{"formula": "K2HgSnI6", "sg": "P4/mmm", "xc": "MACE-MPA-0 (machine-learned potential)", "remark": "without LO-TO splitting", "highest zone-center phonon frequency [cm-1]": 94}
{"formula": "K6CoGe2O8", "sg": "P-1", "xc": "PBE+U", "largest spin moment on one atom [μB]": 2.660}
{"formula": "sulvanite Cu3NbS4", "xc": "MACE-MPA-0 (machine-learned potential)", "lowest optical phonon at the zone centre (negative if imaginary) [cm⁻¹]": 76.89}
{"formula": "Ga5AlN6", "sg": "No. 157", "case": "+1% uniaxial strain parallel to [11-20]", "xc": "PET-OMat-S (machine-learned potential)", "volume [Å³/atom]": 12}
{"formula": "NbSnS4", "case": "sheet, ε_yy = +1.5%, other strain components zero, y in-plane and ⊥ shortest lattice vector", "xc": "GGA-PBE", "density of states within about 0.2 eV of the Fermi level [states/eV per atom]": 0.456}
{"formula": "Al5PAs4", "sg": "No. 160", "xc": "GFN1-xTB (tight binding)", "volume [Å³/atom]": 22}
{"formula": "ZrTiSi2", "sg": "P21/m", "case": "-4.5% biaxial strain in the (100) plane, other dimensions held", "xc": "GGA-PBEsol", "calculated band gap [eV]": 0.0}
{"formula": "SnSi3O8", "sg": "No. 65", "xc": "HSEsol", "calculated band gap [eV]": 5.3}
{"formula": "Ga2PAs", "sg": "P3m1", "case": "on the lattice of Al2PAs", "xc": "DFT-LDA", "mean electron effective mass [m_e]": 0.15}
{"formula": "BeTe", "sg": "No. 216", "xc": "GGA-PBEsol", "Poisson's ratio (Hill average)": 0.225, "longitudinal speed of sound in a polycrystal [km/s]": 4.724, "transverse speed of sound in a polycrystal [km/s]": 2.815, "elastic Debye temperature [K]": 330.6}
{"formula": "Ta4WN5", "sg": "No. 187", "case": "+1% uniaxial strain parallel to [0001]", "xc": "GGA-PBEsol", "density of states within about 0.2 eV of the Fermi level [states/eV per atom]": 0.250, "energy relative to the unstrained cell [meV/atom]": 2.296, "uniaxial stress, positive in tension [GPa]": 6.595}
{"formula": "TaAs", "sg": "No. 187", "xc": "GGA-PBE", "volume [Å³/atom]": 18}